{"compound": "Cl-decorated V_N near the interface between SiO₂ and the polar GaN surfaces", "system": "1.3 Å into the GaN from interface 1, the Ga face, (0001), of GaN against SiO2", "method": "hybrid DFT (HSE06)", "remark": "one site in one model; the defect moves or rebonds away from this site; includes a wider rearrangement of the stack; not checked against measurements", "energy released on binding a free Cl atom, with the defect in charge state 0 both before and after [eV]": 2.12, "binding energy with respect to free atomic chlorine for a Fermi level at the GaN conduction-band edge (positive means favourable) [eV]": 1.93}